Calculated properties

crystal	space group	case	method	harmonic mean of the directional hole effective masses [m₀]
lead sulfide (PbS)	-	two-dimensional structure	MS2	0.174
ordered Mo$_{0.25}$W$_{0.75}$Te$_{2}$	-	two-dimensional structure	LAK	0.430
pre-perovskite lead titanate	I4/m	-	PBEsol+U	1.326
Mg2HgS3	P3m1	-	PBE	0.349